crystal  symmetry  case  functional  remark  result
SrCo3Ga2  P6/mmm  -  DFT-HSE06  -  density of states within about 0.2 eV of the Fermi level 0.206 states/eV per atom; spin polarisation near the Fermi level 84.90 %; largest spin moment on one atom 1.878 μB
orthorhombic VIrO₄  Cmmm  on the lattice of RuIrO4  DFT-PBEsol  -  density of states within about 0.2 eV of the Fermi level 0.620 states/eV per atom; spin polarisation near the Fermi level 49.34 %; largest spin moment on one atom 0.700 μB
monoclinic Cu₂OSe  Cc  -  r2SCAN+rVV10  -  density of states within about 0.2 eV of the Fermi level 0.855 states/eV per atom
Pd  Fm-3m  -1.6% uniaxial strain along [111]  DFT-HSE06  -  density of states within about 0.2 eV of the Fermi level 1.467 states/eV per atom; mean Fermi velocity 3.846 10⁵ m/s; energy relative to the unstrained cell 1.491 meV/atom; uniaxial stress, positive in tension -2.116 GPa
Mg3Sr  Fm-3m  -  DFT (LDA)  doubtful: the k-mesh, or the interpolation on it, may be too coarse  density of states within about 0.2 eV of the Fermi level 0.683 states/eV per atom; mean Fermi velocity 5.049 10⁵ m/s
cubic La₂AuGe  Fm-3m  -  AM05  -  density of states within about 0.2 eV of the Fermi level 1.105 states/eV per atom; mean Fermi velocity 2.564 10⁵ m/s
Ba2ZnCu  P4/mmm  on the lattice of Ba2AuCu  DFT-r2SCAN  -  density of states within about 0.2 eV of the Fermi level 1.084 states/eV per atom; Drude plasma energy (mean over directions) 4.689 eV; Drude plasma energy (in the basal plane) 4.648 eV; Drude plasma energy (along c) 4.771 eV; resistivity times mean free path, ρλ (mean over directions) 11.28 10⁻¹⁶ Ω m²; resistivity times mean free path, ρλ (in the basal plane) 11.07 10⁻¹⁶ Ω m²
TiPdGe  P63/mmc  -  SCAN+rVV10  doubtful  density of states within about 0.2 eV of the Fermi level 0.719 states/eV per atom
L1₂-ordered Pt₃Ag  -  -1.6% uniaxial strain along [001]  DFT (LDA)  doubtful  density of states within about 0.2 eV of the Fermi level 0.878 states/eV per atom
tetragonal Hf₂TiCN₂  I4/mmm  on the lattice of Hf2ZrCN2  r2SCAN-L  -  density of states within about 0.2 eV of the Fermi level 0.307 states/eV per atom
MoCo3  Pm-3m  -  DFT-PBEsol  -  density of states within about 0.2 eV of the Fermi level 0.862 states/eV per atom; mean Fermi velocity 2.397 10⁵ m/s; spin polarisation near the Fermi level -2.37 %; largest spin moment on one atom 0.205 μB
rock salt ZnSe  -  +3% biaxial strain in the (001) plane, other dimensions held  DFT-PBEsol  -  density of states within about 0.2 eV of the Fermi level 0.374 states/eV per atom; mean Fermi velocity 4.606 10⁵ m/s; energy relative to the unstrained cell 17.68 meV/atom; mean in-plane stress, positive in tension 4.723 GPa